DFT results

Compound, Symmetry, System, Method, Remark, Calculated electronic band gap [eV]
GaIn4As3P2, R3m, at p = 3 GPa, HSE, -, 0.7
NaAgLiRhH6, P3m1, -, HSE, -, 2.9
Sr2CdO3, I4/mmm, at p = 8 GPa, B3PW91, -, 3.4
KRhF6, R-3, -, HSE, -, 2.0
Ta5Rh, P4/mmm, -1% (001) biaxial strain, HSE, -, 0.0
EuC2, I4/mmm, -, HSE12, doubtful, 0.8
Mg2TiSn, P4/mmm, -, AM05, -, 0.0
Ag2Au2SnPbO4, C2, +1% (001) biaxial strain, HSE, -, 1.6